DFT results

r2SCAN+rVV10 predicts that PtCuNi2 (space group No. 123) has a density of states within about 0.4 eV of the Fermi level of 1.016 states/eV per atom, a spin polarisation near the Fermi level of -52.02 %, a largest spin moment on one atom of 0.732 μB and an energy of mixing from PtNi3 and PtCu3 in the Pm-3m structure of 45.02 meV/atom.
WC predicts that Ti2C (space group Fd-3m) has a density of states within about 0.4 eV of the Fermi level of 0.534 states/eV per atom.
rev-vdW-DF2 gives Ba4Pt2ZnCuSb4 (space group No. 44) (uniaxial strain ε = -3% along [001]) a density of states within about 0.4 eV of the Fermi level of 0.290 states/eV per atom.
PBEsol gives La6TlIn3 (space group No. 25) a density of states within about 0.4 eV of the Fermi level of 1.008 states/eV per atom, a highest zone-centre vibration of the computed cell of 149.6 cm⁻¹ and an energy of mixing from La3In2 and La3Tl2 in the Immm structure of 0.389 meV/atom.
PBEsol predicts that ZnCuIr4Sn4 (space group No. 12) has a density of states within about 0.4 eV of the Fermi level of 0.464 states/eV per atom, a shear modulus (Hill average) of 54.14 GPa, a Young's modulus (Hill average) of 146.3 GPa, a highest zone-centre vibration of the computed cell of 212.3 cm⁻¹, an energy of mixing from ZnIr2Sn2 and CuIr2Sn2 in the P-3m1 structure of -1.054 meV/atom and a Poisson's ratio (Hill average) of 0.351.
r2SCAN predicts that HfMn2Cu2Zn (space group No. 44) has a density of states within about 0.4 eV of the Fermi level of 0.753 states/eV per atom and a highest zone-centre vibration of the computed cell of 356.5 cm⁻¹.
HSE06 gives Mn2FePt9 (space group P-3m1) a density of states within about 0.4 eV of the Fermi level of 0.423 states/eV per atom, a spin polarisation near the Fermi level of 10.84 % and a largest spin moment on one atom of 4.339 μB.
HSE06 predicts that ZnTa3B8 (space group No. 191) (at the lattice parameters of MgTa3B8) has a density of states within about 0.4 eV of the Fermi level of 0.198 states/eV per atom.
r2SCAN+SOC gives Ca2YSe3 (space group No. 12) a density of states within about 0.4 eV of the Fermi level of 0.248 states/eV per atom.
r2SCAN+SOC gives ZrTa2Ru6In3 (space group No. 65) a density of states within about 0.4 eV of the Fermi level of 0.199 states/eV per atom and an energy of mixing from TaRu2In and ZrRu2In in the P4/mmm structure of -23.98 meV/atom.
r2SCAN predicts that ScTiZr6Cu4 (space group No. 107) ((001) in-plane biaxial strain of -1.2%) has a density of states within about 0.4 eV of the Fermi level of 0.679 states/eV per atom, an energy relative to the unstrained cell of 2.412 meV/atom and a mean in-plane stress, positive in tension of -1.704 GPa.
LDA gives MgCuAs (space group No. 129) a density of states within about 0.4 eV of the Fermi level of 0.093 states/eV per atom.
LAK gives Ir4Cu5Pd (space group No. 10) a density of states within about 0.4 eV of the Fermi level of 0.648 states/eV per atom.
HSE12s gives ScNi2Si2 (space group I4/mmm) a density of states within about 0.4 eV of the Fermi level of 0.454 states/eV per atom.
revTPSS predicts that MnCo3Al2 (space group No. 123) has a density of states within about 0.4 eV of the Fermi level of 0.613 states/eV per atom, a spin polarisation near the Fermi level of 49.37 % and a largest spin moment on one atom of 2.860 μB.
PBEsol predicts that CrRh2Sn (space group No. 139) has a density of states within about 0.4 eV of the Fermi level of 0.562 states/eV per atom and a largest spin moment on one atom of 2.702 μB.